Relaxed structures from a DFT study of Cr on Si's site at the Lomer edge dislocation in Si (Fd-3m)

They can include metastable forms and reference structures, such as a clean host or a free molecule. Learned potentials proposed many of the starting structures, and made any amorphous part.

The defect in the dipole's cell (CrSi559, charge +2, net moment 3.9 μB), relaxed in r2SCAN:
560
Lattice="19.118 -19.3038 -1.9265 19.1181 19.3038 1.9234 0 0 15.3992" pbc="T T T"
Si 19.193 -17.249 -0.002
Si 21.208 -15.865 -0.004
Si 17.375 -15.843 -0.004
Si 15.898 -11.674 -0.004
Si 19.63 -11.735 -0.004
Si 23.468 -11.728 -0.003
Si 12.12 -11.56 -0.003
Si 25.448 -10.363 -0.003
Si 14.047 -10.293 -0.004
Si 17.788 -10.309 -0.004
Si 21.552 -10.338 -0.004
Si 8.273 -6.47 0.001
Si 12.116 -6.47 -0.001
Si 15.832 -6.299 -0.003
Si 19.547 -6.167 -0.004
Si 23.411 -6.148 -0.003
Si 27.362 -6.034 -0.003
Si 31.284 -6.047 -0.002
Si 10.194 -5.235 0
Si 6.487 -5.018 0.001
Si 13.902 -5.017 -0.002
Si 17.59 -4.799 -0.003
Si 21.418 -4.773 -0.004
Si 25.308 -4.726 -0.003
Si 33.339 -4.741 -0.002
Si 29.335 -4.585 -0.002
Si 9.005 -1.239 -0.001
Si 11.386 -1.24 0
Si 5.413 -0.761 0.001
Si 14.979 -0.755 -0.001
Si 26.823 -0.769 0.001
Si 1.542 -0.705 0.001
Si 18.873 -0.673 -0.003
Si 35.902 -0.666 -0.002
Si 31.956 -0.556 -0.002
Si 22.878 -0.439 -0.005
Si 18.841 -18.591 1.923
Si 17.578 -14.486 1.921
Si 21.394 -14.494 1.921
Si 19.529 -13.104 1.92
Si 23.393 -13.131 1.921
Si 15.825 -12.987 1.921
Si 10.189 -9.014 1.923
Si 14.052 -9.007 1.921
Si 17.793 -8.97 1.919
Si 21.557 -8.944 1.92
Si 25.451 -8.928 1.922
Si 29.313 -8.928 1.923
Si 8.257 -7.745 1.925
Si 12.125 -7.747 1.923
Si 15.899 -7.615 1.921
Si 23.475 -7.557 1.919
Si 19.639 -7.542 1.918
Si 27.38 -7.482 1.922
Si 10.197 -3.99 1.925
Si 6.587 -3.717 1.926
Si 13.807 -3.716 1.923
Si 17.401 -3.439 1.918
Si 21.264 -3.37 1.898
Si 25.2 -3.33 1.926
Si 33.471 -3.344 1.925
Si 8.508 -2.473 1.924
Si 11.885 -2.473 1.925
Si 4.987 -2.092 1.925
Si 15.408 -2.088 1.923
Si 19.221 -2.027 1.915
Si 35.568 -2.019 1.923
Si 23.128 -1.935 1.876
Si 31.577 -1.905 1.928
Si 7.936 1.9 1.924
Si 12.438 1.899 1.924
Si 3.936 2.025 1.924
Si 16.431 2.029 1.924
Si 20.276 2.076 1.922
Si 23.95 2.104 1.888
Si 34.507 2.097 1.92
Si 27.585 2.422 1.896
Si 30.985 2.482 1.924
Si 10.187 3.115 1.924
Si 6.04 3.348 1.923
Si 14.33 3.348 1.925
Si 18.268 3.449 1.928
Si 25.644 3.661 1.9
Si 32.909 3.728 1.922
Si 29.266 3.966 1.909
Si 8.254 7.487 1.924
Si 12.126 7.485 1.925
Si 16.029 7.573 1.926
Si 19.861 7.575 1.929
Si 23.601 7.623 1.924
Si 27.367 7.741 1.921
Si 10.192 8.928 1.924
Si 14.053 8.935 1.925
Si 17.943 8.967 1.927
Si 21.714 8.988 1.926
Si 25.446 9.011 1.925
Si 29.303 9.008 1.922
Si 23.679 12.998 1.926
Si 16.111 13.139 1.925
Si 19.975 13.113 1.926
Si 18.11 14.502 1.925
Si 21.924 14.494 1.925
Si 29.366 -3.164 1.957
Si 27.167 -1.976 1.96
Si 22.062 3.519 1.95
Si 19.198 -17.249 3.848
Si 21.211 -15.864 3.846
Si 17.382 -15.841 3.846
Si 15.9 -11.674 3.846
Si 19.631 -11.735 3.845
Si 23.468 -11.727 3.846
Si 12.119 -11.564 3.843
Si 25.448 -10.363 3.847
Si 14.046 -10.296 3.844
Si 17.788 -10.308 3.844
Si 21.552 -10.337 3.845
Si 12.115 -6.473 3.849
Si 15.831 -6.301 3.845
Si 19.549 -6.162 3.835
Si 23.403 -6.155 3.845
Si 10.194 -5.236 3.849
Si 13.901 -5.019 3.848
Si 17.589 -4.799 3.843
Si 21.421 -4.764 3.827
Si 25.299 -4.737 3.844
Si 9.003 -1.24 3.849
Si 11.384 -1.241 3.85
Si 14.971 -0.759 3.847
Si 18.847 -0.696 3.844
Si 22.726 -0.659 3.839
Si 35.901 -0.665 3.848
Si 26.672 -0.561 3.826
Si 31.959 -0.547 3.848
Si 7.544 0.55 3.849
Si 12.838 0.551 3.849
Si 3.601 0.672 3.849
Si 16.782 0.676 3.847
Si 20.665 0.725 3.84
Si 24.53 0.784 3.811
Si 34.087 0.767 3.847
Si 28.115 1.238 3.845
Si 30.496 1.241 3.846
Si 10.188 4.576 3.849
Si 6.167 4.745 3.848
Si 25.593 4.992 3.826
Si 33.016 5.026 3.846
Si 29.294 5.22 3.835
Si 8.228 6.04 3.849
Si 12.149 6.039 3.85
Si 23.678 6.303 3.845
Si 27.374 6.457 3.84
Si 31.218 6.462 3.84
Si 25.45 10.295 3.849
Si 20.307 17.257 3.849
Si 8.273 -6.471 3.85
Si 31.291 -6.058 3.861
Si 27.359 -6.04 3.85
Si 6.488 -5.018 3.85
Si 33.338 -4.741 3.85
Si 29.342 -4.609 3.867
Si 5.413 -0.761 3.85
Si 1.541 -0.705 3.851
Si 14.208 4.744 3.851
Si 18.094 4.815 3.854
Si 21.888 4.849 3.874
Si 16.098 6.173 3.852
Si 19.948 6.22 3.862
Si 21.717 10.324 3.851
Si 14.058 10.367 3.851
Si 17.949 10.354 3.853
Si 16.033 11.739 3.851
Si 19.873 11.747 3.851
Si 23.605 11.685 3.85
Si 12.135 11.814 3.852
Si 22.122 15.85 3.851
Si 18.295 15.872 3.851
Si 18.842 -18.59 5.772
Si 17.581 -14.485 5.771
Si 21.395 -14.493 5.771
Si 19.53 -13.103 5.77
Si 23.394 -13.13 5.771
Si 15.826 -12.987 5.772
Si 10.187 -9.021 5.774
Si 14.049 -9.011 5.771
Si 17.793 -8.967 5.766
Si 21.553 -8.946 5.77
Si 25.448 -8.93 5.772
Si 29.312 -8.929 5.774
Si 12.122 -7.751 5.773
Si 8.258 -7.747 5.775
Si 15.897 -7.617 5.77
Si 23.471 -7.56 5.77
Si 19.639 -7.538 5.763
Si 27.377 -7.484 5.774
Si 10.193 -3.99 5.774
Si 6.585 -3.717 5.776
Si 13.802 -3.718 5.772
Si 17.386 -3.447 5.769
Si 21.22 -3.419 5.767
Si 25.167 -3.34 5.769
Si 33.461 -3.341 5.774
Si 29.317 -3.119 5.771
Si 8.505 -2.473 5.773
Si 11.881 -2.474 5.775
Si 4.985 -2.091 5.775
Si 15.4 -2.09 5.772
Si 19.203 -2.038 5.77
Si 23.068 -2.006 5.768
Si 35.563 -2.016 5.772
Si 27.06 -1.893 5.766
Si 31.564 -1.896 5.773
Si 7.938 1.899 5.774
Si 12.443 1.899 5.774
Si 3.938 2.024 5.774
Si 16.444 2.025 5.774
Si 20.303 2.055 5.771
Si 24.105 2.092 5.762
Si 34.518 2.099 5.771
Si 27.618 2.472 5.77
Si 30.997 2.477 5.771
Si 10.19 3.115 5.774
Si 6.041 3.347 5.773
Si 14.338 3.346 5.775
Si 18.289 3.44 5.774
Si 22.12 3.462 5.773
Si 25.701 3.721 5.77
Si 32.917 3.724 5.77
Si 29.306 3.99 5.77
Si 8.254 7.487 5.774
Si 12.126 7.485 5.775
Si 16.03 7.573 5.777
Si 19.861 7.578 5.785
Si 23.606 7.619 5.771
Si 27.367 7.735 5.767
Si 10.192 8.928 5.775
Si 14.053 8.935 5.776
Si 17.942 8.968 5.781
Si 21.717 8.984 5.774
Si 25.45 9.009 5.774
Si 29.303 9.004 5.769
Si 23.68 12.998 5.775
Si 16.11 13.141 5.776
Si 19.975 13.114 5.776
Si 18.109 14.502 5.776
Si 21.924 14.495 5.775
Si 19.198 -17.249 7.698
Si 21.211 -15.864 7.696
Si 17.382 -15.841 7.696
Si 15.901 -11.671 7.696
Si 19.629 -11.735 7.696
Si 23.467 -11.728 7.696
Si 12.12 -11.564 7.703
Si 25.446 -10.365 7.697
Si 14.047 -10.294 7.7
Si 17.791 -10.303 7.695
Si 21.55 -10.337 7.696
Si 8.271 -6.471 7.7
Si 12.112 -6.473 7.697
Si 15.827 -6.303 7.695
Si 19.535 -6.178 7.695
Si 23.399 -6.159 7.696
Si 27.351 -6.034 7.697
Si 31.275 -6.039 7.698
Si 10.192 -5.236 7.699
Si 6.487 -5.018 7.7
Si 13.898 -5.02 7.697
Si 17.583 -4.803 7.696
Si 21.403 -4.789 7.696
Si 25.292 -4.734 7.697
Si 33.333 -4.737 7.698
Si 29.314 -4.574 7.697
Si 9.002 -1.24 7.699
Si 11.383 -1.241 7.699
Si 5.413 -0.761 7.7
Si 14.97 -0.759 7.698
Si 1.542 -0.705 7.7
Si 18.844 -0.701 7.697
Si 22.724 -0.661 7.696
Si 35.901 -0.664 7.697
Si 26.665 -0.55 7.698
Si 31.957 -0.546 7.698
Si 7.544 0.55 7.699
Si 12.838 0.55 7.699
Si 3.601 0.672 7.699
Si 16.783 0.674 7.699
Si 20.664 0.717 7.698
Si 24.537 0.77 7.698
Si 34.088 0.767 7.696
Si 28.119 1.243 7.697
Si 30.5 1.246 7.698
Si 10.19 4.575 7.699
Si 6.167 4.745 7.698
Si 14.213 4.742 7.699
Si 18.104 4.807 7.699
Si 21.919 4.814 7.699
Si 25.598 5.019 7.699
Si 33.018 5.025 7.696
Si 29.307 5.234 7.697
Si 8.228 6.039 7.699
Si 12.151 6.037 7.699
Si 16.105 6.168 7.699
Si 19.969 6.198 7.7
Si 23.676 6.31 7.7
Si 27.386 6.469 7.699
Si 31.228 6.471 7.697
Si 21.72 10.321 7.701
Si 25.451 10.294 7.699
Si 14.059 10.364 7.704
Si 17.945 10.36 7.7
Si 16.03 11.742 7.701
Si 19.875 11.745 7.701
Si 23.607 11.685 7.7
Si 12.138 11.808 7.707
Si 18.291 15.874 7.7
Si 22.12 15.851 7.7
Si 20.304 17.258 7.698
Si 18.841 -18.591 9.622
Si 17.578 -14.486 9.622
Si 21.393 -14.494 9.621
Si 19.528 -13.103 9.621
Si 23.392 -13.131 9.622
Si 15.825 -12.986 9.62
Si 10.189 -9.013 9.625
Si 14.052 -9.006 9.623
Si 17.794 -8.967 9.624
Si 21.553 -8.946 9.622
Si 25.448 -8.93 9.622
Si 29.312 -8.929 9.62
Si 8.257 -7.745 9.625
Si 12.125 -7.746 9.624
Si 15.899 -7.614 9.623
Si 23.471 -7.559 9.623
Si 19.64 -7.537 9.628
Si 27.377 -7.484 9.62
Si 10.193 -3.99 9.624
Si 6.585 -3.718 9.625
Si 13.802 -3.718 9.622
Si 17.386 -3.447 9.622
Si 21.219 -3.419 9.623
Si 25.166 -3.34 9.624
Si 33.461 -3.341 9.623
Si 29.317 -3.119 9.624
Si 8.505 -2.473 9.624
Si 11.881 -2.474 9.624
Si 4.985 -2.092 9.625
Si 15.399 -2.09 9.623
Si 19.203 -2.038 9.625
Si 23.067 -2.006 9.625
Si 35.563 -2.017 9.622
Si 27.06 -1.893 9.629
Si 31.564 -1.896 9.622
Si 7.938 1.899 9.624
Si 12.443 1.899 9.624
Si 3.938 2.025 9.624
Si 16.444 2.025 9.624
Si 20.303 2.055 9.625
Si 24.104 2.093 9.634
Si 34.517 2.098 9.621
Si 27.618 2.472 9.624
Si 30.997 2.476 9.625
Si 10.189 3.115 9.624
Si 6.041 3.347 9.623
Si 14.338 3.346 9.625
Si 18.289 3.44 9.625
Si 22.119 3.463 9.627
Si 25.701 3.721 9.628
Si 32.917 3.723 9.621
Si 29.306 3.989 9.625
Si 8.253 7.486 9.624
Si 12.127 7.483 9.624
Si 16.033 7.569 9.623
Si 19.861 7.578 9.615
Si 23.606 7.619 9.628
Si 27.367 7.736 9.63
Si 10.191 8.925 9.624
Si 14.057 8.928 9.623
Si 17.942 8.968 9.619
Si 21.718 8.984 9.627
Si 25.45 9.01 9.625
Si 29.304 9.005 9.626
Si 23.678 12.999 9.625
Si 16.106 13.142 9.625
Si 19.973 13.114 9.625
Si 18.107 14.503 9.624
Si 21.922 14.495 9.624
Si 19.192 -17.249 11.548
Si 21.207 -15.864 11.546
Si 17.374 -15.842 11.546
Si 15.898 -11.674 11.546
Si 19.63 -11.735 11.546
Si 23.467 -11.728 11.547
Si 12.12 -11.56 11.55
Si 25.447 -10.364 11.547
Si 14.047 -10.293 11.548
Si 17.788 -10.308 11.547
Si 21.552 -10.337 11.547
Si 8.272 -6.47 11.55
Si 12.116 -6.47 11.549
Si 15.832 -6.299 11.548
Si 23.403 -6.155 11.547
Si 31.291 -6.058 11.534
Si 27.359 -6.04 11.544
Si 10.194 -5.235 11.549
Si 13.902 -5.017 11.549
Si 25.299 -4.737 11.549
Si 33.339 -4.742 11.545
Si 29.341 -4.609 11.528
Si 9.003 -1.24 11.549
Si 11.384 -1.241 11.549
Si 5.413 -0.761 11.55
Si 14.971 -0.759 11.548
Si 35.901 -0.665 11.547
Si 31.958 -0.547 11.547
Si 7.544 0.55 11.549
Si 12.838 0.551 11.55
Si 3.6 0.672 11.548
Si 34.087 0.767 11.545
Si 28.114 1.237 11.55
Si 30.495 1.241 11.549
Si 10.188 4.575 11.549
Si 6.166 4.745 11.548
Si 14.208 4.743 11.549
Si 18.095 4.814 11.546
Si 21.886 4.851 11.523
Si 33.016 5.027 11.545
Si 8.227 6.039 11.549
Si 12.149 6.037 11.549
Si 16.099 6.171 11.548
Si 19.947 6.221 11.537
Si 21.717 10.324 11.55
Si 25.45 10.296 11.55
Si 14.06 10.363 11.544
Si 17.949 10.354 11.547
Si 16.033 11.738 11.547
Si 19.873 11.747 11.549
Si 23.605 11.686 11.549
Si 12.138 11.808 11.541
Si 18.291 15.873 11.55
Si 20.304 17.257 11.548
Si 19.55 -6.162 11.556
Si 6.487 -5.018 11.55
Si 17.589 -4.798 11.55
Si 21.421 -4.764 11.565
Si 1.541 -0.705 11.55
Si 18.846 -0.696 11.55
Si 22.725 -0.66 11.553
Si 26.671 -0.561 11.57
Si 16.782 0.676 11.551
Si 20.664 0.725 11.557
Si 24.529 0.783 11.585
Si 25.592 4.991 11.572
Si 29.293 5.22 11.56
Si 23.678 6.304 11.555
Si 27.374 6.458 11.558
Si 31.218 6.462 11.553
Si 22.12 15.85 11.55
Si 29.366 -3.163 13.438
Si 27.166 -1.974 13.438
Si 22.058 3.523 13.448
Si 18.841 -18.591 13.472
Si 17.576 -14.487 13.471
Si 21.393 -14.494 13.471
Si 19.527 -13.104 13.471
Si 23.392 -13.131 13.471
Si 15.822 -12.988 13.471
Si 10.189 -9.013 13.474
Si 14.052 -9.006 13.472
Si 17.792 -8.969 13.471
Si 21.556 -8.944 13.472
Si 25.451 -8.928 13.472
Si 29.313 -8.928 13.472
Si 8.257 -7.745 13.475
Si 12.125 -7.746 13.473
Si 15.9 -7.614 13.472
Si 23.475 -7.557 13.473
Si 19.639 -7.542 13.473
Si 27.38 -7.482 13.472
Si 10.196 -3.99 13.474
Si 6.587 -3.717 13.476
Si 13.808 -3.715 13.473
Si 17.401 -3.438 13.474
Si 21.264 -3.37 13.493
Si 25.2 -3.33 13.467
Si 33.472 -3.346 13.471
Si 8.508 -2.473 13.474
Si 11.885 -2.473 13.474
Si 4.987 -2.092 13.475
Si 15.408 -2.087 13.474
Si 19.221 -2.027 13.48
Si 35.568 -2.019 13.472
Si 23.128 -1.937 13.516
Si 31.577 -1.906 13.466
Si 7.936 1.9 13.474
Si 12.438 1.899 13.474
Si 3.936 2.025 13.474
Si 16.431 2.028 13.474
Si 20.275 2.075 13.473
Si 23.943 2.11 13.501
Si 34.506 2.097 13.472
Si 27.582 2.42 13.498
Si 30.984 2.482 13.47
Si 10.186 3.115 13.474
Si 6.039 3.347 13.473
Si 14.33 3.347 13.474
Si 18.268 3.448 13.473
Si 25.642 3.661 13.499
Si 32.908 3.728 13.469
Si 29.264 3.966 13.486
Si 8.254 7.487 13.473
Si 12.125 7.485 13.473
Si 16.029 7.573 13.473
Si 19.861 7.576 13.471
Si 23.601 7.623 13.476
Si 27.366 7.741 13.476
Si 10.191 8.928 13.473
Si 14.052 8.935 13.472
Si 17.942 8.966 13.473
Si 21.714 8.988 13.474
Si 25.446 9.011 13.474
Si 29.303 9.009 13.473
Si 23.679 12.998 13.475
Si 16.111 13.138 13.473
Si 19.974 13.113 13.475
Si 18.109 14.502 13.474
Si 21.923 14.495 13.474
Si 7.544 0.55 15.399
Si 12.841 0.552 15.399
Si 3.601 0.672 15.398
Si 16.79 0.681 15.399
Si 20.698 0.752 15.398
Si 34.084 0.761 15.396
Cr 24.92 0.893 15.391
Si 28.126 1.135 15.398
Si 30.519 1.25 15.397
Si 10.187 4.576 15.399
Si 6.166 4.745 15.398
Si 14.206 4.745 15.399
Si 18.092 4.816 15.399
Si 21.89 4.841 15.399
Si 25.585 5.002 15.399
Si 33.012 5.026 15.395
Si 29.293 5.229 15.397
Si 8.227 6.04 15.398
Si 12.148 6.039 15.399
Si 16.096 6.174 15.399
Si 19.95 6.215 15.4
Si 23.669 6.31 15.4
Si 27.37 6.462 15.398
Si 31.219 6.466 15.396
Si 21.717 10.323 15.4
Si 25.449 10.296 15.399
Si 14.057 10.367 15.398
Si 17.948 10.354 15.4
Si 16.033 11.738 15.399
Si 19.873 11.746 15.4
Si 23.605 11.686 15.399
Si 12.135 11.814 15.397
Si 22.122 15.85 15.4
Si 18.295 15.872 15.4
Si 20.307 17.257 15.398
